α-cristobalite SiO2(101) with a single-silanol surface concentration of 4.9 × 10¹⁴ cm⁻², reaction O-ZnMe* + NH3 → O-Zn(NH2)* + CH4 (co-reactant's ligand exchange; following O-H* + ZnMe2 → O-ZnMe* + CH4; the grafted Zn is bonded to one O of the surface), calculated in a cell of 1.63 square nanometers by r²SCAN+rVV10 -> energy of the slab's highest occupied state with respect to vacuum prior to reaction -7.17 eV, vacuum-referenced LUMO level of the slab prior to the reaction -1.55 eV, E_HOMO − E_vac of the slab after the reaction step with any gaseous product removed -6.12 eV, E_LUMO of the reacted slab vs. vacuum (any gas-phase product removed) -1.65 eV